Simulation summary

Within r2SCAN, Rb2(H3PO4)(SeO4) (Pc) is found to have a 46 component of the elastic stiffness tensor in Voigt notation of -0.8 GPa. Within r2SCAN, tetragonal Ir₂PdGa₃ (P4/mmm, No. 123) is found to have a nearest-neighbour bond length d(Ir–Ga) of 2.61 Å and a nearest-neighbour bond length d(Pd–Ga) of 2.69 Å. orthorhombic Ni₂AlO₄ (Imma, No. 74) was studied in r²SCAN+U, where its mean Bader basin volume V_Bader of Ni equals 8.9 Å³, its mean Bader basin volume V_Bader of Al equals 3.1 Å³ and its mean Bader basin volume V_Bader of O equals 11.4 Å³. Within r²SCAN+rVV10, triclinic C₁₅H₁₃NO₃ (P1̄, No. 2) is found to have a CBM effective mass of 3.70 mₑ. Within r2SCAN, tetragonal Y₂RhPt₃Ga₄ (P4̄m2, No. 115) is found to have an E_form of -1.03 eV atom⁻¹. triclinic C₁₆H₁₂F₃N₃O₃S (P1̄, No. 2) was studied in r²SCAN+rVV10, where its average net Bader charge per C atom equals 0.31 e, its average net Bader charge per H atom equals 0.14 e, its average net Bader charge per O atom equals -1.40 e, its average net Bader charge per N atom equals -1.31 e, its average net Bader charge per S atom equals 3.53 e and its average net Bader charge per F atom equals -0.68 e. SrPd3Au9 (C2/m) was studied in r2SCAN, where its spectral reflectance R(λ) at 450 nm equals 49 %, its spectral reflectance R(λ) at 550 nm equals 52 %, its spectral reflectance R(λ) at 633 nm equals 56 % and its spectral reflectance R(λ) at 650 nm equals 57 %. Within r²SCAN+rVV10, PtTe2 (P-3m1) is found to have a spectral reflectance R(λ) at 450 nm of 64 %, a spectral reflectance R(λ) at 550 nm of 65 %, a spectral reflectance R(λ) at 633 nm of 61 % and a spectral reflectance R(λ) at 650 nm of 61 %. tetragonal Ag₃As (I4/mmm, No. 139) was studied in r2SCAN, where its EFG V_zz (As) equals 3.17 ×10²¹ V/m², its As quadrupolar asymmetry parameter η_Q equals 0.00, its magnitude of the As quadrupole coupling constant equals 23.8 MHz and its highest-frequency As NQR line equals 11.9 MHz. As measured, AgInTe2 (I-42d) has an electronic permittivity of 11.9 (298 K). As measured, AgInTe2 (chalcopyrite, I-42d) has a refractive index of 3.4. tetragonal AgInTe₂ (P4̄m2, No. 115) was studied in r²SCAN+rVV10 shifted to the HSE06 gap, where its n_∞ equals 3.07, its electronic dielectric constant equals 9.42, its refractive index at 589 nm equals 3.23, its optical anisotropy Δn in the long-wavelength limit equals 0.075, its refractive-index anisotropy at 589 nm equals 0.566 and its threshold energy for direct absorption of 1 per micrometer equals 0.74 eV. monoclinic Hf₂PtP (P2₁/m, No. 11) was studied in r2SCAN, where its Hf 5d PDOS at E_F (states/eV/Hf atom) equals 0.47, its Pt 5d PDOS at E_F (states/eV/Pt atom) equals 0.13 and its P 3p PDOS at E_F (states/eV/P atom) equals 0.072. tetragonal LaNiBi₂ (P4/nmm, No. 129) was studied in r²SCAN+rVV10, where its mean atomic volume equals 25.9 Å³ per atom.